Calculated properties

Task: estimate the MS-PBEl result for a neutral Pd self-interstitial (Pd_i) in half-Heusler YbPdBi (24-atom host supercell, chemical potentials taken from the elemental phases) (remark: doubtful: it includes the strain energy of another functional's geometry).
Answer: formation enthalpy -0.5 eV

Task: estimate the SevenNet-0 (machine-learned potential) result for a neutral Sc-site vacancy (VSc) (8-fold site) in Sc3CoCu2 in Cmmm, no. 65 (24-atom host supercell, chemical potentials taken from the elemental phases).
Answer: formation enthalpy 1.0 eV

Q: What does PET-OMat-S (machine-learned potential) give for neutral antisite Ni on the Cu sublattice (NiCu) (next to 4 Ag, 4 Cu and 4 Sn) in Ag2Cu3NiSn2 in Pmm2, no. 25 (32-atom host supercell, chemical potentials taken from the elemental phases)?
A: The formation enthalpy is -0.1 eV.

Q: What does PET-OMAD-S (machine-learned potential) give for neutral antisite Ir on the W sublattice (IrW) in WIr7 in Fm-3m, no. 225 (32-atom supercell, W-rich conditions)?
A: The formation enthalpy is 1.1 eV.

Task: estimate the SevenNet-l3i5 (machine-learned potential) result for a neutral Si vacancy (site 4 of 5) in Zr2Ti6Si7Ge in Cm (32-atom cell, from the pure elements).
Answer: formation enthalpy 2.0 eV

Q: What does r2SCAN meta-GGA give for a neutral Nb-site vacancy (VNb) in Nb6MoSn in Pm-3, no. 200 (32-atom host supercell, chemical potentials taken from the elemental phases)?
A: The formation enthalpy is 3.3 eV.

Q: What does PET-MAD-S 1.6 (machine-learned potential) give for a neutral Hf-site vacancy (VHf) (site 2 of 3) in ordered Hf0.6Zr0.4N in Cm, no. 8 (30-atom host supercell, chemical potentials taken from the elemental phases)?
A: The formation enthalpy is 2.5 eV.

Task: estimate the r2SCAN meta-GGA result for neutral antisite Cr on the Pd sublattice (CrPd) (site 4 of 5) in CrPd14Te in P4/mmm, no. 123 (32-atom host supercell, chemical potentials taken from the elemental phases) (remark: doubtful: it includes the strain energy of another functional's geometry).
Answer: formation enthalpy 0.0 eV